Simulation summary

r2SCAN+rVV10 run on RbCmPo2 (R-3m) finished: computed energy gap including spin-orbit interaction = 0.84 eV
r2SCAN run on Mg2PdAu4Zn (P4/mmm) finished: computed energy gap including spin-orbit interaction = 0.00 eV
r2SCAN run on Ag3Bi4O12 (Im-3) finished: computed energy gap including spin-orbit interaction = 0.00 eV
r2SCAN+rVV10 run on Ba2Eu2Bi2O (I4/mmm) finished: computed energy gap including spin-orbit interaction = 0.00 eV
r2SCAN run on TaFe2Ru (F-43m) finished: computed energy gap including spin-orbit interaction = 0.00 eV
r2SCAN run on CsAuGa2 (Cmcm) finished: computed energy gap including spin-orbit interaction = 0.00 eV
r2SCAN run on Sc3Ni8Au (R3m) finished: computed energy gap including spin-orbit interaction = 0.00 eV
r2SCAN run on thorium monoselenide (Pm-3m) finished: computed energy gap including spin-orbit interaction = 0.00 eV [experimental value: ThSe (Fm-3m): band gap 0 eV (a metal, no gap)]